DFT results

Compound	Space group	Case	Functional	Remark	Quadrupolar coupling constant CQ of ¹¹⁵In [MHz]	Spin-up minus spin-down electron count in the atom's Voronoi cell [electrons]
bixbyite In2O3	Ia-3	Y on In's site, charge +1, spin 1/2, on the In site with 6 O at a mean 2.19 Å, about C2 symmetry, nucleus: In with 6 O at 2.15 to 2.18 Å, 2.15 Å from the atom with the most spin	PBEsol on HSE06 geometries	-	-86.1	-0.005
InGaZnO4	P2/m	Zn on Ga's site next to Zn on Ga's site, Ga and Zn ordered in rows, charge 0, spin 1, about C2h symmetry, nucleus: In with 6 O at 2.16 to 2.21 Å, 3.27 Å from the atom with the most spin, mean of 2 alike	PBEsol on HSE06 geometries	a mean over unlike nuclei or directions; not a gapped ground state in this method	177	-0.001